DFT results

crystal  symmetry  case  functional  result
Mg2CdZnO4  P4mm  -  MACE-MPA-0 (machine-learned potential)  volume 11.1 Å3/atom
Re3As2S3  P-62m  neutral As-on-Re antisite, pure-element reservoirs, 24-atom supercell  DFT-PBEsol  formation energy E_f 0.10 eV